Simulation summary

r2SCAN ΔSCF on r2SCAN+rVV10 geometries gives an S atom (in O2S; bonded to 2 O) of reacted SO2 (inserted into a surface Si-Si bond) on Si(100)-(2×1), with one OH and one H on each dimer, and every OH on the same side of the row (coverage 0.85 per nm²) (remark: not checked against measurements; the surface is metastable, as it has a lower form; other products may be lower; less sure, as electrons probably drifted into a level that the hole pulls down) a core-level S 2p3/2 binding-energy shift (relative to S bonded to 2 O in gaseous SO2) of -5.42 eV and a final-state (screening) part of the S 2p3/2 shift (relative to S bonded to 2 O in gaseous SO2) of -3.10 eV.
PBEsol ΔSCF on r2SCAN+rVV10 geometries predicts that an S atom (in F3S; bonded to 3 F, and to Ge of the surface) of reacted SF6 (split into F3S (on Ge), F (on Ge) and 2 × F (on Si)) on uncovered (100) face of Si0.5Ge0.5, reconstructed into asymmetric dimers with primitive (2×2) periodicity (adsorbed at a surface density of 0.82 × 10¹⁴ per cm²) (remark: not checked against measurements; one random arrangement of the alloy; other products may be lower; less sure, as electrons probably drifted into a level that the hole pulls down) has a core-level S 2p3/2 binding-energy shift (relative to S bonded to 6 F in gaseous SF6) of -8.67 eV.
PBEsol ΔSCF on r2SCAN+rVV10 geometries predicts that an S atom (bonded to H and C, and to Zr of the surface; donating an H bond to O) of intact adsorbed MeSH on hydroxylated monoclinic ZrO2(-111), with 4.5 bridging OH per nm² (coverage 0.75 per nm²) (remark: not checked against measurements; at best metastable, as a reacted form is lower) has a core-level S 2p3/2 binding-energy shift (relative to S bonded to H and C in gaseous MeSH) of -1.01 eV.